Computed values

| Crystal | Symmetry | System | Functional | Remark | ⁶⁹Ga principal hyperfine coupling constant (smallest in magnitude) [MHz] | ⁶⁹Ga principal hyperfine coupling constant (second largest in magnitude) [MHz] | Gallium-69 hyperfine parameter along the principal axis of strongest coupling [MHz] |
|---|---|---|---|---|---|---|---|
| wurtzite GaN | P63mc | Mn on Ga's site, charge +1, spin 3/2, about Cs symmetry, nucleus: Ga with 4 N at 1.93 to 2.01 Å, 3.21 Å from the atom with the most spin | DFT-HSE06 | the isotropic part lacks core polarization | 17.2 | 17.3 | 20.5 |